First-principles data

crystal; case; functional; remark; result
aminated monoclinic HfO2(001), with 3.8 bridging NH2 and 3.8 bridging OH per nm², then modified (added HCl: 1.9 per nm²); recoil ejection of HfCl from the surface, kick along the outward normal to the group HfCl as a whole with ligands that it shared with its neighbours, which has 6 Hf-O and 1 Cl-Hf bonds to the surface and whose Hf lies 3.18 Å below the highest atom, 1.06 nm² cell at 0 K, one trajectory after a recoil of 25.11 eV, the departing fragment being the kicked atoms with any ligands that hung on them, less any that have broken away; r2SCAN molecular dynamics; may be off, as the trajectory didn't conserve energy well; "backward pull on the departing fragment at 369.41 fs -0.43 eV/Å; backward pull on the departing fragment at 423.79 fs 1.36 eV/Å; backward pull on the departing fragment at 479.97 fs 0.70 eV/Å"
Br/Si(100) at a coverage of 13.5 nm⁻² (substrate initially bare with p(2×2) buckled dimers); recoil ejection of SiBr3 from the surface, kick along the outward normal to the group SiBr3 as a whole, which has 1 Si-Si bond to the surface and whose Si lies 2.04 Å below the highest atom, 1.18 nm² cell at 0 K, one trajectory after a recoil of 2.562 eV, the departing fragment being the kicked atoms with any ligands that hung on them, less any that have broken away; r2SCAN molecular dynamics; -; "backward pull on the departing fragment at 39.58 fs 1.31 eV/Å; backward pull on the departing fragment at 83.3 fs 1.65 eV/Å; backward pull on the departing fragment at 146.89 fs 1.58 eV/Å; backward pull on the departing fragment at 337.68 fs -0.21 eV/Å; backward pull on the departing fragment at 476.79 fs 0.73 eV/Å; backward pull on the departing fragment at 596.03 fs 0.77 eV/Å"
α-cristobalite SiO2(101) with 4.9 F per nm², then modified (O replaced by 2 F: 3.7 per nm²); recoil ejection of SiF3 from the surface, kick along the outward normal to the group SiF3 as a whole, which has 1 Si-O bond to the surface and whose Si lies 1.02 Å below the highest atom, 1.63 nm² cell at 0 K, one trajectory after a recoil of 10.96 eV, the departing fragment being the kicked atoms with any ligands that hung on them, less any that have broken away; r2SCAN molecular dynamics; -; "backward pull on the departing fragment at 12.14 fs 5.66 eV/Å; backward pull on the departing fragment at 23.99 fs 5.95 eV/Å; backward pull on the departing fragment at 40.5 fs 6.21 eV/Å; backward pull on the departing fragment at 67.09 fs 0.30 eV/Å; backward pull on the departing fragment at 105.9 fs -0.17 eV/Å; backward pull on the departing fragment at 144.9 fs 1.97 eV/Å"
pristine rutile GeO2(110); recoil ejection of Ge from the surface, kick along the outward normal to the Ge atom, which has 6 Ge-O bonds to the surface and lies 1.09 Å below the highest atom, 1.07 nm² cell at 0 K, one trajectory after a recoil of 9.053 eV, the departing fragment being the kicked atoms with any ligands that hung on them, less any that have broken away; r2SCAN molecular dynamics; may be off, as the trajectory didn't conserve energy well; "backward pull on the departing fragment at 10.76 fs 7.06 eV/Å; backward pull on the departing fragment at 25.04 fs 2.50 eV/Å; backward pull on the departing fragment at 42.11 fs 2.42 eV/Å; backward pull on the departing fragment at 60.11 fs 2.14 eV/Å; backward pull on the departing fragment at 87.11 fs 1.17 eV/Å; backward pull on the departing fragment at 132.11 fs 0.34 eV/Å"
monoclinic-phase WO3(001) without adsorbates; recoil ejection of WO from the surface, kick along the outward normal to the group WO as a whole, which has 5 W-O bonds to the surface and whose W lies 1.65 Å below the highest atom, 1.08 nm² cell at 0 K, one trajectory after a recoil of 13.67 eV, the departing fragment being the kicked atoms with any ligands that hung on them, less any that have broken away; r2SCAN molecular dynamics; may be off, as the trajectory didn't conserve energy well; "backward pull on the departing fragment at 179.51 fs -1.69 eV/Å; backward pull on the departing fragment at 218.5 fs 1.41 eV/Å; backward pull on the departing fragment at 260.5 fs 0.51 eV/Å; backward pull on the departing fragment at 311.5 fs -0.76 eV/Å; backward pull on the departing fragment at 356.5 fs 0.69 eV/Å"
monolayer of MoS2, then modified (added O: 8.6 per nm²); recoil ejection of SO from the surface, kick along the outward normal to the group SO as a whole, which has 2 S-O bonds to the surface and whose S lies 3.25 Å below the highest atom, 1.40 nm² cell at 0 K, one trajectory after a recoil of 3.075 eV, the departing fragment being the kicked atoms with any ligands that hung on them, less any that have broken away; r2SCAN molecular dynamics; may be off, as the trajectory didn't conserve energy well; "backward pull on the departing fragment at 146.37 fs 0.20 eV/Å; backward pull on the departing fragment at 179.37 fs -0.65 eV/Å; backward pull on the departing fragment at 215.36 fs -0.27 eV/Å; backward pull on the departing fragment at 263.36 fs 0.08 eV/Å; backward pull on the departing fragment at 314.36 fs 0.54 eV/Å; backward pull on the departing fragment at 377.36 fs 0.58 eV/Å"